At the r²SCAN level, HfFe3Co8Ga4 intermetallic (space group #166) shows a magnetic polarization J of 1.01 T and a degree of spin polarisation at the Fermi energy of 28 %.
At the r2SCAN+rVV10 level, NbSe2 (niobium selenide) (space group #166) shows an E_form of -1.0 eV per atom.
According to r²SCAN, TlInS2 (space group R-3m) has a hole eff. mass (ab plane) of 1.9 m_e and a hole effective mass along the c axis of 0.15 m_e.
At the r²SCAN level, V2MoCr (space group R-3m) shows a mean net atomic charge of V from Bader analysis of 0.56 e, a mean net atomic charge of Mo from Bader analysis of -0.90 e and a mean net atomic charge of Cr from Bader analysis of -0.23 e.
According to r²SCAN, YRhC2 (space group Amm2) has a real dielectric function ε1(633 nm) of 15 and an imaginary part of the dielectric function at 633 nm of 11.
According to r²SCAN, CaLaNi4Ge2 (calcium lanthanum nickel germanide) (space group #187) has a mean net atomic charge of Ca from Bader analysis of 1.40 e, a mean net atomic charge of La from Bader analysis of 1.45 e, a mean net atomic charge of Ni from Bader analysis of -0.49 e and a mean net atomic charge of Ge from Bader analysis of -0.44 e.
At the r²SCAN level, LaScGaAl intermetallic (space group #216) shows an average atomic basin volume of lanthanum from Bader analysis of 23.5 Å3, an average atomic basin volume of scandium from Bader analysis of 13.8 Å3, an average atomic basin volume of gallium from Bader analysis of 27.1 Å3 and an average atomic basin volume of aluminum from Bader analysis of 28.0 Å3.
According to r²SCAN, CoIr4Ga3 (space group I4/mmm) has a Co atomic magnetic moment μ(Co) of 2.03 μ_B and an Ir atomic magnetic moment μ(Ir) of 0.14 μ_B.
At the r2SCAN+rVV10 level, RbCuGa2Br8 (rubidium copper gallium bromide) (space group #147) shows an E_form of -1.0 eV per atom.
According to r²SCAN, Ti2Nb6Sn (space group C2/m) has an E_form of -0.1 eV per atom.
According to r²SCAN, CaYRhGe2 (calcium yttrium rhodium germanide) (space group #12) has a first-neighbor distance r(Rh–Ge) of 2.47 Å, a closest Ge–Ge contact distance of 2.58 Å, a first-neighbor distance r(Y–Ge) of 3.01 Å and a first-neighbor distance r(Ca–Ge) of 3.03 Å.
At the r²SCAN level, SrY3Fe intermetallic (space group #221) shows an E_form of 0.2 eV per atom.
At the r²SCAN level, HfIrGe (hafnium iridium germanide) (space group #189) shows a D(EF) with spin-orbit interaction of 0.48 per eV per atom.
At the r2SCAN+rVV10 level, RaHfAs2 (space group R-3m) shows a real dielectric function ε1(633 nm) of 4.6 and an imaginary part of the dielectric function at 633 nm of 13.
At the r²SCAN level, Hf4Ni2S (hafnium nickel sulfide) (space group #12) shows a resistivity × MFP, worst axis of 29.7 ×10⁻¹⁶ Ω m².
According to r²SCAN, K2Ga3 intermetallic (space group #139) has a valence-band separation Ev1 − Ev2 of 0.27 eV.